DFT results

Formula; Space group; System; Theory; Remark; Result
AuCr4GaS8; F-43m; neutral missing chromium atom, 28-atom supercell; r²SCAN; not the ground state; "total spin moment ms of the cell 18.01 Bohr magnetons; max. atomic spin moment ms 2.873 Bohr magnetons"
stannite Cu2ZnGeS4; I-42m; Se substituting for Cu, 1 in 8; GGA-PBEsol; doubtful; "total spin moment ms of the cell 0.333 Bohr magnetons; max. atomic spin moment ms 0.070 Bohr magnetons"
Ga2O4Zn; Imma; neutral missing gallium atom (4-fold site), 28-atom supercell; r²SCAN+rVV10; -; "total spin moment ms of the cell 3 Bohr magnetons; max. atomic spin moment ms 0.559 Bohr magnetons"
CGe3Te4Y8; R-3m; neutral yttrium interstitial, 32-atom supercell; GGA-PBEsol; doubtful: the moment doesn't fit the electron count, so bands are partly filled on this k-mesh; "total spin moment ms of the cell 0.657 Bohr magnetons; max. atomic spin moment ms 0.093 Bohr magnetons"
AsFeO4; Pmn21; lead atom occupying an iron lattice site, 1 out of 4; WC; not the ground state; "total spin moment ms of the cell 14 Bohr magnetons; max. atomic spin moment ms 3.760 Bohr magnetons"
NaS2Sc; R-3m; arsenic atom occupying a sulfur lattice site, 1 out of 14; DFT-LDA; doubtful: the moment doesn't fit the electron count, so bands are partly filled on this k-mesh; "total spin moment ms of the cell 0.570 Bohr magnetons; max. atomic spin moment ms 0.320 Bohr magnetons"
In7AlP6As2; R3m; neutral P vacancy (site 6 of 6), 48-atom cell; r²SCAN; doubtful; "total spin moment ms of the cell 0.333 Bohr magnetons; max. atomic spin moment ms 0.040 Bohr magnetons"
Cl4W; C2/m; neutral chlorine interstitial, 40-atom supercell; B3LYP; -; "total spin moment ms of the cell 1 Bohr magnetons; max. atomic spin moment ms 0.375 Bohr magnetons"
cubic double perovskite AlNbO6Sr2; -; lead atom occupying an aluminum lattice site, 1 out of 4; HSE; doubtful; "total spin moment ms of the cell 0.000 Bohr magnetons; max. atomic spin moment ms 0.000 Bohr magnetons"
pyrite-type GeN2; -; tantalum atom occupying a germanium lattice site, 1 out of 8; GGA-PBEsol; -; "total spin moment ms of the cell 1 Bohr magnetons; max. atomic spin moment ms 0.426 Bohr magnetons"
CoNa2O4Sn; P2/m; chlorine atom occupying an oxygen lattice site (3-fold site), 1 out of 16; r²SCAN+rVV10; -; "total spin moment ms of the cell 11.06 Bohr magnetons; max. atomic spin moment ms 2.573 Bohr magnetons"
Ba2Li2PSb; P-6m2; neutral missing phosphorus atom, 24-atom supercell; GGA-PBEsol; doubtful; "total spin moment ms of the cell 0.007 Bohr magnetons; max. atomic spin moment ms 0.000 Bohr magnetons"
M'-O4TaY; -; scandium atom occupying a tantalum lattice site, 1 out of 4; r²SCAN; -; "total spin moment ms of the cell 2 Bohr magnetons; max. atomic spin moment ms 0.723 Bohr magnetons"
2H-Te2W; -; zinc atom occupying a tungsten lattice site, 1 out of 8; r²SCAN+rVV10; doubtful; total spin moment ms of the cell 2 Bohr magnetons
Cd3Zn3S2Se4; Cm; As substituting for S (site 2 of 2), 1 in 6; BEEF-vdW; doubtful; "total spin moment ms of the cell 0.471 Bohr magnetons; max. atomic spin moment ms 0.098 Bohr magnetons"
LaCr4Se8; R-3m; Mn substituting for Cr (site 2 of 2), 1 in 8; HSE; -; "total spin moment ms of the cell 23 Bohr magnetons; max. atomic spin moment ms 3.696 Bohr magnetons"
AsGa6N2P3; P3m1; neutral missing nitrogen atom (site 1 of 2), 36-atom supercell; PBEsol+D3(BJ); doubtful; "total spin moment ms of the cell 0.349 Bohr magnetons; max. atomic spin moment ms 0.031 Bohr magnetons"
Al3As2P; C2; neutral missing phosphorus atom, 48-atom supercell; r²SCAN+rVV10; -; "total spin moment ms of the cell 1 Bohr magnetons; max. atomic spin moment ms 0.049 Bohr magnetons"
CsRbMgSn; Amm2; Sb substituting for Sn (site 1 of 2), 1 in 8; DFT-LDA; doubtful; "total spin moment ms of the cell 0.007 Bohr magnetons; max. atomic spin moment ms 0.000 Bohr magnetons"
Ga4IrRu2Sr; R-3m; manganese atom occupying an iridium lattice site, 1 out of 4; HSE; doubtful; total spin moment ms of the cell 4.329 Bohr magnetons
CuAl2-type FeGe2; -; chromium atom occupying a germanium lattice site, 1 out of 16; HSE; doubtful; total spin moment ms of the cell 18.42 Bohr magnetons
Hf3O12Sr4Ti; P-1; arsenic atom occupying an oxygen lattice site (site 5 of 6), 1 out of 24; N12; -; "total spin moment ms of the cell 1 Bohr magnetons; max. atomic spin moment ms 0.323 Bohr magnetons"
C4K3N4O2Tc; P-1; neutral missing potassium atom (4-fold site), 28-atom supercell; GGA-PBEsol; -; "total spin moment ms of the cell 1 Bohr magnetons; max. atomic spin moment ms 0.214 Bohr magnetons"
α-quartz GeO2; P3121; Rh substituting for Ge, 16.7% Rh; TASK; -; "total spin moment ms of the cell 1 Bohr magnetons; max. atomic spin moment ms 0.648 Bohr magnetons"
LN-type O3SnZn; -; copper atom occupying a tin lattice site, 1 out of 8; r²SCAN; -; "total spin moment ms of the cell 1 Bohr magnetons; max. atomic spin moment ms 0.857 Bohr magnetons"
Ag2CdSnSe4; I-42m; Bi substituting for Se, 1 in 20; GGA-PBEsol; doubtful: the moment doesn't fit the electron count, so bands are partly filled on this k-mesh; "total spin moment ms of the cell 0.750 Bohr magnetons; max. atomic spin moment ms 0.183 Bohr magnetons"
AlNaP2Se6; -; neutral missing aluminum atom in a sheet, 40-atom supercell; WC; doubtful: the moment doesn't fit the electron count, so bands are partly filled on this k-mesh; "total spin moment ms of the cell 2.119 Bohr magnetons; max. atomic spin moment ms 0.236 Bohr magnetons"
hexagonal TeZn; P63mc; nickel atom occupying a zinc lattice site, 1 out of 18; HSE; -; total spin moment ms of the cell 2 Bohr magnetons
α-Li3N; -; sulfur atom occupying a nitrogen lattice site, 1 out of 8; GGA-PBEsol; doubtful: the moment doesn't fit the electron count, so bands are partly filled on this k-mesh; "total spin moment ms of the cell 0.704 Bohr magnetons; max. atomic spin moment ms 0.010 Bohr magnetons"
Cl6IrLiNa2; R3; neutral sodium interstitial, 40-atom supercell; TM; doubtful; "total spin moment ms of the cell 0.002 Bohr magnetons; max. atomic spin moment ms 0.000 Bohr magnetons"
AuK5O2Te; P4/mmm; neutral tellurium on the gold site, 36-atom supercell; r²SCAN+D3(BJ); -; "total spin moment ms of the cell 1 Bohr magnetons; max. atomic spin moment ms 0.242 Bohr magnetons"
O4SrW; C2/c; indium atom occupying a tungsten lattice site, 1 out of 4; GGA-PBEsol; doubtful: it relaxed to a cell whose proportions differ from the given one's by over 8%; "total spin moment ms of the cell 3 Bohr magnetons; max. atomic spin moment ms 0.598 Bohr magnetons"